## clean Ir(111), O atom (in C10H9Co2O4; bonded to C; O-C 1.17 Å; one of 2 alike) of reacted dicobalt hexacarbonyl tert-butylacetylene (split into C10H9Co2O4 (on Ir), 2 × CO (on Ir) and H (on Ir)), coverage 0.63 per nm²
r²SCAN on r²SCAN+rVV10 geometries results
remark: other products may be lower
ground-state QTAIM charge of O: -1.13 e
Bader charge of O with the core hole (hole charge included): -0.74 e
adsorbate Bader electron gain in the core-hole state (overstates charge transfer): 0.87

## a Si vacancy near the interface of nitrided SiO2 on the polar faces of 4H-SiC, 0.6 Å into the 4H-SiC from interface 1, the Si face, (0001), of 4H-SiC against nitrided SiO2, at a site bonded to 3 C + 1 N
HSE results
remark: one site in one model; one charge is only metastable; this method missed its lab check
vertical charge transition level (charge -4 to -3) above the valence-band maximum of 4H-SiC: 3.08 eV
ionic relaxation energy in charge state -3 after a vertical transition from charge state -4: 0.42 eV
ΔQ (-3/-4): 1.1 amu^½ Å

## cubic BAs in F-43m, Ni on B's site, charge +1, no free-carrier scattering
r²SCAN + T-matrix and Boltzmann transport results
remark: this method missed its lab check on dopants that give free carriers; rough, as its electronic state depends on the k-points
defect density threshold for 10% suppression of κ_ph at T = 300 K: 3.1e+17 cm⁻³
defect density threshold for 50% suppression of κ_ph at T = 300 K: 3.2e+18 cm⁻³

## splitting of surface-bound Ta(NH2)(HI)I4 into surface-bound Ta(NH2)I4 and HI on the nitrogen-terminated (10-11) face of the epsilon phase of TaN
harmonic transition-state theory on rev-vdW-DF2 results
remark: this method missed its lab check on barriers; further bonds break past the saddle
200 °C forward rate constant, log10(k/s⁻¹): 10.1
300 °C forward rate constant, log10(k/s⁻¹): 10.6
400 °C forward rate constant, log10(k/s⁻¹): 10.9
log10 k_b (s⁻¹ per site, unit coverages) at 300 °C: -19.7

## bare Ru(0001), band of the Ru-C stretch of CH bonded to two C, Pt and Ru (mixed with the skeletal bend at CH bonded to two C, Pt and Ru; 2 modes per cell) at the reacting site after the step Pt(MeCp)Me3 → C9H15Pt* + H* (Pt(MeCp)Me3 dissociates at a C-H bond of the ring's methyl), 1.0 nm² cell
r²SCAN+rVV10 results
remark: the product may have lower forms
average interatomic distance in the bonds that stretch: 2.249 Å
axial component of the bond's Cartesian interatomic force constant: 3.1 eV/Å²
contribution of the assigned motion to the band: 26 %

## N_O with added F near the a-Al2O3/a-InGaZnO4 interface, 2.5 Å into the amorphous InGaZnO4 from interface 1
HSE results
remark: one site in one model
net spin magnetic moment in charge state +2: 0.00 μ_B

## a-In-Ga-O (cation ratio In:Ga = 2:1), In atom (bonded to 6 O; 3.12 Å from the defect) at an O vacancy holding two H (charge +2; as one H on metal and a hydroxyl; the missing O was bonded to 2 In and 2 Ga; nearest metals Ga at 1.8 Å, Ga at 1.9 Å, In at 2.7 Å, In at 3.2 Å and Ga at 3.5 Å)
r²SCAN results
remark: such values missed their lab check, which had only other elements; a learned potential made the glass; includes a lasting rearrangement of the glass
nuclear quadrupole interaction constant C_Q(¹¹⁵In): -319 MHz
EFG tensor asymmetry: 0.22

## ordered Mg0.75Cd0.25Te in No. 215, N_i, an ordered alloy
r²SCAN+rVV10 with HSE06 band edges results
remark: a lower state may be missing; a charge may not be stable; a further charge may be stable
lowest stable charge state: -3 e